## YNiSi (#62), compare: structure
PBEsol against the same structure relaxed again results
PBEsol energy above the lower-energy polymorph reported for this attempt: -23 meV atom⁻¹

## MgTaRu2 (#225), compare: structure
PBEsol against the same structure relaxed again results
PBEsol energy above the lower-energy polymorph reported for this attempt: 10 meV atom⁻¹

## L21 Pd2ZrAl, compare: structure
PBEsol against the same structure relaxed again results
PBEsol energy above the lower-energy polymorph reported for this attempt: 26 meV atom⁻¹

## Heusler CuAuZn2 (#225), compare: structure
PBEsol against the same structure relaxed again results
PBEsol energy above the lower-energy polymorph reported for this attempt: 19 meV atom⁻¹